Calculated properties

Al4PAs3 in Cm; PBE; mass density: 3.305 g/cc; mean nearest-neighbour (NN) spacing: 2.435 Å; unit-cell parameter a: 13.30 Å; b: 4.015 Å; c: 6.947 Å; lattice angle β of the conventional cell: 100.1 deg